Compound; Symmetry; Case; Functional; Remark; Surface energy γ [J/m²]
monoclinic Cu16Cd8GeSi7Se24S8(110) slab; Cm, #8; -; DFT-r2SCAN; -; 0.5
monoclinic Ag2CdSnSe4(10-2) slab; Pm, #6; -; r²SCAN+rVV10; perhaps lowered by a distortion; 0.4
tetragonal Zr4PdGa(201) slab; P4/mcc, #124; -; DFT-r2SCAN; -; 1.9
orthorhombic Nd3FeO6(110) slab; Cmc2_1, #36; -; r²SCAN+U; -; 1.0
monoclinic Sc3Te2S2(31-1) slab; C2/m, #12; -; DFT-r2SCAN; -; 0.4
cubic MgCd7Te8(210) slab; F-43m, #216; -; r²SCAN+rVV10; -; 0.6
α-Ga4GeO8(20-1) slab; -; -; DFT-r2SCAN; -; 0.9
ZrTa11Si24; C2; (11-2) surface; DFT-r2SCAN; -; 2.0